Simulation summary

Task: estimate the optB86b-vdW on r²SCAN geometries result for molybdenum at a substitutional site in Nb [Im-3m] (remark: not checked against measurements).
Answer: solution energy (against bulk Mo) -0.22 eV

Task: estimate the DFT-PBEsol result for Ga/Ta co-substituted Pca2₁ Hf<sub>0.5</sub>Zr<sub>0.5</sub>O<sub>2</sub> (Ga on 12.5% of cation sites, Ta on 12.5% of cation sites) (stress-free, one quasi-random Hf12Zr12Ga4Ta4O64 cell) (remark: not checked against measurements).
Answer: lattice constant a 5.259 Å, lattice constant b 4.978 Å and lattice constant c 5.021 Å

Q: What does DFT-r2SCAN give for a Zn atom (neighbours O at 1.95, 2.10, 2.15, 2.16 and 2.19 Å; nearest metal Zn at 2.67 Å; 4.4 Å from the defect) at interstitial H (charge 0; as H on metal; nearest metals Zn at 1.7 Å, Zn at 1.7 Å, Zn at 3.3 Å, Ga at 3.4 Å and In at 3.5 Å) in amorphous multicomponent oxide with In, Ga and Zn cations in a mole ratio of 1:1:4 (remark: a learned potential made the glass; the structure isn't a minimum in HSE06; the isotropic part lacks core polarization; this form is never the stable one in HSE06)?
A: The isotropic ⁶⁷Zn hyperfine coupling is -13.0 MHz, the principal ⁶⁷Zn hyperfine value (smallest in size) is -11.9 MHz, the principal ⁶⁷Zn hyperfine value (middle in size) is -12.2 MHz and the principal ⁶⁷Zn hyperfine value (largest in size) is -15.0 MHz.

Q: What does ωB97M-V//ωB97X-D3(BJ) give for the gas-phase dissociative electron attachment e⁻ + MgEt(OH) → Mg(OH)⁻ + C2H5 (remark: not checked against measurements)?
A: The thermochemical threshold energy at 0 K is 1.32 eV.

Q: What does RPBE-D3(0) on r²SCAN+rVV10 geometries give for one Br atom on free-standing monolayer h-BN with a four-atom hole (one N and its three neighbours) whose 6 rim atoms are replaced by O (where it lands)?
A: The net spin moment is 1 μB.

Task: estimate the r²SCAN+rVV10//rev-vdW-DF2 result for an adlayer of NO on the Al termination of Al<sub>3</sub>Ta(110) (1.4 nm² cell) (remark: not checked against measurements; the surface itself rearranges; at best metastable in rev-vdW-DF2).
Answer: mean adsorption energy per adsorbate (negative if bound) (5.7 per nm²) -2.44 eV

Q: What does HSE06 on r²SCAN geometries give for an O atom (bonded to 2 In and 2 Ga; 3.08 Å from the defect) at an O vacancy holding one H (charge +1; as H on metal; the missing O was bonded to 2 In and 1 Ga; nearest metals Ga at 1.9 Å, In at 2.2 Å, In at 2.4 Å, Ga at 3.0 Å and Ga at 3.4 Å) in amorphous In-Ga oxide (In:Ga = 1:2) (remark: such values missed their lab check; a learned potential made the glass)?
A: The quadrupole coupling C_Q of ¹⁷O is -2.29 MHz.

Task: estimate the DFT-PBEsol result for the band of the C-C stretch of CH bonded to two C (mixed with the bend of CH bonded to two C; the highest in wavenumber of 4 such; 2 modes per cell) at the reacting site after the step O-H* + SiPh(OMe)3 → O-SiPh(OMe)2* + MeOH on amorphous SiO<sub>2</sub> surface carrying 4.1 × 10¹⁴ OH/cm² (1.5 nm² cell) (remark: such values missed their lab check in r2SCAN+rVV10; one small patch, and a learned potential made the glass; the product may have lower forms).
Answer: harmonic wavenumber (intensity-weighted mean) 1593 cm-1

Task: estimate the HSE06-D3//r²SCAN+rVV10 result for tricarbonyl(2,3-dimethylbutadiene)ruthenium adsorbed on amorphous Si2N2O with 1.7 NH2, 3.4 OH and 3.4 NH per nm² (coverage 0.85 per nm², intact) (remark: not checked against measurements; one small patch, and a learned potential made the glass; the surface is metastable, as it has a lower form).
Answer: adsorption energy (negative if bound) -0.88 eV

Q: What does DFT-r2SCAN give for B interstitial at the coincidence-site-lattice interface between RuAl(110) and N-terminated TiN(111) (one solute atom per 1.64 nm², matched at 13:21 surface cells, rotated by 11.3°, TiN strained by 1.7% and -1.2%) (remark: not checked against measurements; an idealized interface, with no sites tried inside the TiN; the host has moments that may be an artifact)?
A: The free-surface segregation energy from an interstitial site in bulk RuAl (negative if bound) (solute on the TiN fracture surface) is -2.77 eV.

Q: What does r²SCAN with semicore states give for a Zn atom (bonded to 5 O at 1.97 to 2.45 Å) in amorphous Ga-Zn oxide (Ga:Zn = 1:2) (defect-free, quenched sample 2) (remark: such values missed their lab check; a learned potential made the glass)?
A: The quadrupole coupling C_Q of ⁶⁷Zn is 29.5 MHz.

Task: estimate the DFT-PBEsol result for tin on the gallium site in cubic GaAs (charge +1).
Answer: distance from Sn to As (the 4 nearest As) 2.60 Å and stretching force constant between Sn and As (the 4 nearest As) 6.6 eV/Å²